Calculations on inward diffusion of N at the Cu(100) surface (1.7 N atoms/nm², from its most stable site up to 2.15 Å deep to that 2.15 to 4.3 Å deep) with RPBE + harmonic transition-state theory on rescaled rev-vdW-DF2 geometries and vibrations yield a decimal logarithm of the rate constant k in reciprocal seconds at 200 °C of 8.1, a decimal logarithm of the rate constant k in reciprocal seconds at 300 °C of 9.0 and a decimal logarithm of the rate constant k in reciprocal seconds at 400 °C of 9.6.